Simulation summary

compound; symmetry; system; functional; remark; a_iso(²⁷Al) [MHz]; ²⁷Al dipolar hyperfine coupling b (A_∥ = a_iso + 2b) [MHz]
alpha-Al2O3; R-3c; vacancy of Al, charge -2, spin 1/2, about C1 symmetry, nucleus: Al with 6 O at 1.83 to 1.95 Å, 1.87 Å from the atom with the most spin; PBEsol on HSE06 geometries; the isotropic part lacks core polarization; -18.4; 0.87